Calculated properties

Cl-covered Si(001)-2×1, strained by −1.5% in its plane, reaction H(g) + Cl* → HCl(g) (abstraction by a radical) at a surface Si atom, 2.29 nm² cell | rev-vdW-DF2//r2SCAN+rVV10 (remark: not checked against measurements) | adsorption energy before reaction (negative if bound): -0.05 eV | reaction energy from separated reactants to separated products: -0.50 eV | reaction energy excluding product desorption (separated reactants to adsorbed products): -0.74 eV | desorption energy of the gaseous product: 0.24 eV